{"compound": "ordered Mg0.5Zn0.5O", "space_group": "R-3m, rhombohedral", "system": "under uniaxial strain of -2% in the [0001] direction", "method": "PBEsol", "lattice constant a [Å]": 3.018, "lattice constant c [Å]": 28.76, "density [g/cm³]": 5.346, "mean distance to the nearest neighbour [Å]": 2.106, "shortest distance from Mg to its first shell of neighbours [Å]": 2.093, "longest distance from Mg to its first shell of neighbours [Å]": 2.110}
{"compound": "GeSiN2O", "space_group": "P21, monoclinic", "system": "(100) biaxial strain, ε = +1.5%", "method": "PBE", "lattice constant a [Å]": 5.381, "lattice constant b [Å]": 5.104, "lattice constant c [Å]": 5.510, "density [g/cm³]": 3.565, "mean distance to the nearest neighbour [Å]": 1.712, "shortest distance from Si to its first shell of neighbours [Å]": 1.641}
{"compound": "Ni6AuCu2Sn3", "space_group": "P-3m1", "system": "+2% biaxial strain in the (0001) plane", "method": "PBEsol", "lattice constant a [Å]": 4.295, "lattice constant c [Å]": 10.26, "density [g/cm³]": 10.45, "mean distance to the nearest neighbour [Å]": 2.523, "shortest distance from Sn to its first shell of neighbours [Å]": 2.505, "longest distance from Sn to its first shell of neighbours [Å]": 3.043}
{"compound": "WS2 (tungsten disulphide)", "space_group": "P63/mmc, hexagonal", "method": "PBE+D3(BJ)", "lattice constant a [Å]": 3.153, "lattice constant c [Å]": 12.13, "density [g/cm³]": 7.888, "mean distance to the nearest neighbour [Å]": 2.408, "shortest distance from W to its first shell of neighbours [Å]": 2.408, "longest distance from W to its first shell of neighbours [Å]": 2.408, "lab value": "a = 3.154 Å (2H), density 7.5 g/cm³ (hexagonal, 298 K)"}
{"compound": "CaMnN2", "space_group": "P63/mmc, hexagonal", "system": "ferromagnetic", "method": "PBE", "lattice constant a [Å]": 3.082, "lattice constant c [Å]": 10.62, "density [g/cm³]": 4.676, "mean distance to the nearest neighbour [Å]": 2.147}
{"compound": "Eu2Ag5Al5", "space_group": "Pmmm, orthorhombic", "method": "PBE+U", "lattice constant a [Å]": 4.475, "lattice constant b [Å]": 5.543, "lattice constant c [Å]": 9.928}
{"compound": "BaCaTi2O6", "space_group": "Fm-3m, cubic", "method": "PBE", "lattice constant a [Å]": 7.907, "density [g/cm³]": 4.960, "mean distance to the nearest neighbour [Å]": 2.140}
{"compound": "Y2ScInN4", "space_group": "Cm, monoclinic", "system": "under uniaxial strain of -1.5% in the [100] direction", "method": "PBE", "lattice constant a [Å]": 10.98, "lattice constant b [Å]": 3.386, "lattice constant c [Å]": 5.862, "density [g/cm³]": 6.071, "mean distance to the nearest neighbour [Å]": 2.314, "shortest distance from Sc to its first shell of neighbours [Å]": 2.239}
{"compound": "body-centered cubic niobium metal", "system": "at 4 GPa", "method": "PBE", "lattice constant a [Å]": 3.281, "density [g/cm³]": 8.733, "mean distance to the nearest neighbour [Å]": 2.842, "shortest distance from Nb to its first shell of neighbours [Å]": 2.842, "longest distance from Nb to its first shell of neighbours [Å]": 2.842, "change in volume [%]": -2.185, "lab value": "Nb (bcc, Im-3m) at ambient pressure: a = 3.29 Å; Nb (cubic, Im-3m) at ambient pressure: density 8.57 g/cm³ (298 K)"}
{"compound": "Ti3Te4", "space_group": "C2/m, monoclinic", "system": "(001) biaxial strain, ε = -0.5%", "method": "PBE", "lattice constant a [Å]": 14.33, "lattice constant b [Å]": 3.791, "lattice constant c [Å]": 7.090, "density [g/cm³]": 6.451, "mean distance to the nearest neighbour [Å]": 2.755, "shortest distance from Ti to its first shell of neighbours [Å]": 2.715}
{"compound": "Ba2CaReS6", "space_group": "I4/m, tetragonal", "system": "under uniaxial strain of -3% in the [001] direction", "method": "PBEsol", "lattice constant a [Å]": 6.927, "lattice constant c [Å]": 9.874, "density [g/cm³]": 4.860, "mean distance to the nearest neighbour [Å]": 2.528, "shortest distance from S to its first shell of neighbours [Å]": 2.321, "longest distance from S to its first shell of neighbours [Å]": 2.346}
{"compound": "NiCuSe2S2", "space_group": "P2/m", "system": "+1% uniaxial strain along [001]", "method": "PBEsol", "lattice constant a [Å]": 4.772, "lattice constant b [Å]": 3.627, "lattice constant c [Å]": 5.805, "density [g/cm³]": 5.691, "mean distance to the nearest neighbour [Å]": 2.295, "shortest distance from S to its first shell of neighbours [Å]": 2.104}
{"compound": "Ti2CO", "space_group": "R-3m", "system": "+2% biaxial strain in the (11-20) plane", "method": "PBEsol", "lattice constant a [Å]": 3.042, "lattice constant c [Å]": 15.32, "density [g/cm³]": 5.106, "mean distance to the nearest neighbour [Å]": 2.119, "shortest distance from C to its first shell of neighbours [Å]": 2.087, "longest distance from C to its first shell of neighbours [Å]": 2.106}
{"compound": "HfZr2TiO8", "space_group": "Pmm2, orthorhombic", "system": "at 6 GPa", "method": "PBEsol", "lattice constant a [Å]": 3.518, "lattice constant b [Å]": 4.955, "lattice constant c [Å]": 6.981, "density [g/cm³]": 7.324, "mean distance to the nearest neighbour [Å]": 2.114, "shortest distance from O to its first shell of neighbours [Å]": 2.074}
{"compound": "ZrSiO4 (zirconium orthosilicate)", "space_group": "I41/amd, tetragonal", "method": "PBEsol", "lattice constant a [Å]": 6.618, "lattice constant c [Å]": 5.986, "density [g/cm³]": 4.644, "mean distance to the nearest neighbour [Å]": 1.715, "shortest distance from Zr to its first shell of neighbours [Å]": 2.128, "longest distance from Zr to its first shell of neighbours [Å]": 2.266, "lab value": "a = 6.604, c = 5.979 Å (zircon, powder, synthetic, undoped, X-ray diffraction), density 4.7 g/cm³ (zircon, 298 K)"}
{"compound": "CaY2CrO6", "space_group": "R-3", "system": "at 4 GPa", "method": "PBEsol", "lattice constant a [Å]": 5.638, "lattice constant c [Å]": 13.13, "density [g/cm³]": 5.041, "mean distance to the nearest neighbour [Å]": 1.997, "shortest distance from Ca to its first shell of neighbours [Å]": 2.245, "longest distance from Ca to its first shell of neighbours [Å]": 2.245}
{"compound": "LaAlO3 (LAO)", "space_group": "Imma, orthorhombic", "method": "PBEsol", "lattice constant a [Å]": 5.339, "lattice constant b [Å]": 7.539, "lattice constant c [Å]": 5.362, "density [g/cm³]": 6.583, "mean distance to the nearest neighbour [Å]": 2.010, "shortest distance from La to its first shell of neighbours [Å]": 2.451, "lab value": "LaAlO3 (perovskite, R-3c): density 6.532 g/cm³ (from unit-cell volume)"}
{"compound": "ordered Si0.5Ge0.25Sn0.25", "space_group": "P-4m2, tetragonal", "system": "(110) biaxial strain, ε = +1%", "method": "r2SCAN", "lattice constant a [Å]": 4.086, "lattice constant c [Å]": 5.858, "density [g/cm³]": 4.202, "mean distance to the nearest neighbour [Å]": 2.484, "shortest distance from Sn to its first shell of neighbours [Å]": 2.578, "longest distance from Sn to its first shell of neighbours [Å]": 2.578}
{"compound": "Ba2HgFeS4", "space_group": "P4/mmm, tetragonal", "system": "(110) biaxial strain, ε = -0.5%", "method": "PBEsol", "lattice constant a [Å]": 4.535, "lattice constant c [Å]": 10.54, "density [g/cm³]": 5.053, "mean distance to the nearest neighbour [Å]": 2.512, "shortest distance from S to its first shell of neighbours [Å]": 2.268, "longest distance from S to its first shell of neighbours [Å]": 2.363}
{"compound": "In3PAsSb", "space_group": "Cm", "method": "PBE", "lattice constant a [Å]": 14.68, "lattice constant b [Å]": 4.423, "lattice constant c [Å]": 6.256, "density [g/cm³]": 5.170, "mean distance to the nearest neighbour [Å]": 2.651, "β of the conventional cell [°]": 115.2}
{"compound": "ordered Mg0.5Zn0.5Se", "space_group": "P63mc, hexagonal", "method": "LDA", "lattice constant a [Å]": 4.042, "lattice constant c [Å]": 13.29, "density [g/cm³]": 4.373, "mean distance to the nearest neighbour [Å]": 2.448, "shortest distance from Mg to its first shell of neighbours [Å]": 2.503, "longest distance from Mg to its first shell of neighbours [Å]": 2.554}
{"compound": "Al2NP", "space_group": "P3m1", "method": "PBEsol", "lattice constant a [Å]": 3.456, "lattice constant c [Å]": 5.777, "density [g/cm³]": 2.749, "mean distance to the nearest neighbour [Å]": 2.025, "shortest distance from N to its first shell of neighbours [Å]": 1.898, "longest distance from N to its first shell of neighbours [Å]": 2.051}
{"compound": "scheelite lutetium niobate", "space_group": "I41/a, tetragonal", "system": "at 5 GPa", "method": "r2SCAN", "lattice constant a [Å]": 5.099, "lattice constant c [Å]": 10.68, "density [g/cm³]": 7.940, "mean distance to the nearest neighbour [Å]": 1.939, "mean distance from the Lu site to its 8 nearest neighbours [Å]": 2.292}
{"compound": "Nb2SiC", "space_group": "P4/mmm", "system": "+2% biaxial strain in the (001) plane", "method": "PBE", "lattice constant a [Å]": 3.489, "lattice constant c [Å]": 4.814, "density [g/cm³]": 6.402, "mean distance to the nearest neighbour [Å]": 2.407, "shortest distance from Nb to its first shell of neighbours [Å]": 2.407, "longest distance from Nb to its first shell of neighbours [Å]": 2.467}
{"compound": "Mg2Cd2SeTe3", "space_group": "Fmm2", "system": "+2.4% biaxial strain in the (001) plane", "method": "PBEsol", "lattice constant a [Å]": 9.210, "lattice constant b [Å]": 9.238, "lattice constant c [Å]": 12.18, "density [g/cm³]": 4.715, "mean distance to the nearest neighbour [Å]": 2.691, "shortest distance from Te to its first shell of neighbours [Å]": 2.789}
{"compound": "Ti3W3Ir2", "space_group": "Pmm2, orthorhombic", "system": "(001) biaxial strain, ε = -2.4%", "method": "r2SCAN", "lattice constant a [Å]": 4.818, "lattice constant b [Å]": 4.920, "lattice constant c [Å]": 5.049, "density [g/cm³]": 14.98, "mean distance to the nearest neighbour [Å]": 2.520, "shortest distance from Ti to its first shell of neighbours [Å]": 2.400}
{"compound": "Sb2B3N5", "space_group": "R3m", "system": "at 10 GPa", "method": "PBEsol", "lattice constant a [Å]": 2.797, "lattice constant c [Å]": 39.82, "density [g/cm³]": 6.389, "mean distance to the nearest neighbour [Å]": 1.711, "shortest distance from Sb to its first shell of neighbours [Å]": 2.098, "longest distance from Sb to its first shell of neighbours [Å]": 2.239}
{"compound": "W2MoO9", "space_group": "Cmmm, orthorhombic", "system": "(100) biaxial strain, ε = +1.5%", "method": "PBEsol", "lattice constant a [Å]": 7.349, "lattice constant b [Å]": 12.96, "lattice constant c [Å]": 3.849, "density [g/cm³]": 5.506, "mean distance to the nearest neighbour [Å]": 1.908, "shortest distance from O to its first shell of neighbours [Å]": 1.894}
{"compound": "Ge5Si6C5", "space_group": "Cm, monoclinic", "system": "at 4 GPa", "method": "LDA", "lattice constant a [Å]": 14.84, "lattice constant b [Å]": 3.311, "lattice constant c [Å]": 11.25, "density [g/cm³]": 4.493, "mean distance to the nearest neighbour [Å]": 1.946, "shortest distance from C to its first shell of neighbours [Å]": 1.843}
{"compound": "Be12Pt", "space_group": "I4/mmm", "system": "+0.75% uniaxial strain along [001]", "method": "PBE", "lattice constant a [Å]": 7.239, "lattice constant c [Å]": 4.216, "density [g/cm³]": 4.559, "mean distance to the nearest neighbour [Å]": 2.163, "shortest distance from Be to its first shell of neighbours [Å]": 2.102, "longest distance from Be to its first shell of neighbours [Å]": 2.617, "lab value": "unstrained Be12Pt (I4/mmm): density 4.521 g/cm³ (X-ray density); unstrained Be12Pt (ThMn12 type, I4/mmm): a = 7.237, c = 4.252 Å"}
{"compound": "Ge2As2Te5", "space_group": "P-3m1, trigonal", "method": "rev-vdW-DF2", "lattice constant a [Å]": 4.150, "lattice constant c [Å]": 16.68, "density [g/cm³]": 6.231, "mean distance to the nearest neighbour [Å]": 2.915, "shortest distance from As to its first shell of neighbours [Å]": 2.857, "longest distance from As to its first shell of neighbours [Å]": 3.028, "lab value": "a = 4.084, c = 17.01 Å (trigonal), density 6.3 g/cm³ (trigonal, X-ray density)"}
{"compound": "Mg4P2Se", "space_group": "P4/mmm, tetragonal", "method": "LDA", "lattice constant a [Å]": 5.275, "lattice constant c [Å]": 5.181, "density [g/cm³]": 2.743, "mean distance to the nearest neighbour [Å]": 2.597}